Simulation summary

clean (0001) surface of ruthenium, reaction [C2H5S]* + Hf(NMe2)4 → NMe2* + [C2H5S]Hf(NMe2)3 (Hf(NMe2)4 = tetrakis(dimethylamido)hafnium) at a full inhibitor layer of diethyl sulfide (bound by Et2S → C2H5S* + C2H5*; 2.5 per nm²), less one molecule per cell,, 10 Pa gas pressure, 1.57 nm² cell | transition-state theory on optB88-vdW//r²SCAN+rVV10 (remark: not checked against measurements; no saddle was found; the products lie above the transition state; with estimated vibrations) | log10 of the net rate per site in s⁻¹, ignoring competing reactions (150 °C) -10.9 | log10 of the net rate per site in s⁻¹, ignoring competing reactions (250 °C) -8.0 | log10 of the net rate per site in s⁻¹, ignoring competing reactions (350 °C) -6.2
amorphous InGaZnO4 of low density (5.24 g/cm³), O atom (bonded to 1 In, 1 Ga and 1 Zn at 1.82 to 2.07 Å), defect-free, quenched sample 4 | HSE06 on r²SCAN geometries (remark: such values missed their lab check; a learned potential made the glass) | quadrupole coupling C_Q of ¹⁷O 5.69 MHz